* amorphous TiO2 with 4.1 OH per nm², H2O adsorbed on a full inhibitor layer of bis(dimethylamino)dimethylsilane (bound by SiMe2(NMe2)2 + H* → SiC4H12N* + C2H7N; 2.0 per nm²), 1.46 nm² cell: r²SCAN+rVV10 (remark: one patch of a glass that a learned potential made) Δμz of the cell on adsorption, with z along the outward normal and positive meaning positive end outward 0.03 e Å, adsorption-energy ZPE correction 0.12 eV, harmonic entropy change of adsorption, ΔS_ads(250 °C, 1 bar) -157 J/(mol K)